First-principles data

crystal  symmetry  case  method  remark  γ_surf [J/m²]
BaIn4Ge2  P42/mnm  (001) surface, 11.2 Å film  r2SCAN  -  0.42
monoclinic Hg2InSe  C2/m  (010) surface plane, 10.2 Å thick film  HSE06  doubtful: it includes the strain energy of another functional's geometry  0.26
CrTi2Te4  C2/m  (110) surface, 10.8 Å film  CHGNet 0.3.0 (machine-learned potential)  -  0.27
tetragonal Pt2Ag3  P42/m  (001) surface plane, 8.0 Å thick film  PBEsol  -  1.60
rhombohedral Pb2CGe  R3m  (11-20) surface plane, 6.1 Å thick film  LDA  doubtful: it includes the strain energy of another functional's geometry  -0.06
orthorhombic Au2Ag  Cmcm  (100) surface plane, 10.2 Å thick film  HSE06  doubtful: it includes the strain energy of another functional's geometry  0.92
cubic Ba2CaFeO6  Fm-3m  (110) surface plane, 8.7 Å thick film  r2SCAN  doubtful: it includes the strain energy of another functional's geometry  1.20
CsZnInP2  C2/m  (010) surface, 8.3 Å film  LDA  doubtful: it includes the strain energy of another functional's geometry  0.56
monoclinic Sn6SSe5  C2/m  (010) surface plane, 18.9 Å thick film  LDA  doubtful: it includes the strain energy of another functional's geometry  0.51
orthorhombic ordered In0.6Al0.4P0.6As0.4  Imm2  (100) surface plane, 6.1 Å thick film  r2SCAN  -  0.80
trigonal Al4N2PAs  P3m1  (11-20) surface plane, 3.5 Å thick film  HSE06  doubtful: it includes the strain energy of another functional's geometry  0.26
Sr2HfS4  Pbam  (100) surface, 10.9 Å film  PET-MAD-S 1.6 (machine-learned potential)  -  0.97
SrCaSn6  R-3m  (0001) surface, 10.9 Å film  N12  doubtful: it includes the strain energy of another functional's geometry  0.38
tetragonal TaMo8  I4/mmm  (110) surface plane, 13.3 Å thick film  HSE12s  doubtful: it includes the strain energy of another functional's geometry  3.36
monoclinic AuO  P21/c  (110) surface plane, 7.8 Å thick film  HSE06  doubtful: it includes the strain energy of another functional's geometry  1.13
hexagonal YPt2Al  P63/mmc  (10-10) surface plane, 11.2 Å thick film  MACE-MPA-0 (machine-learned potential)  -  1.68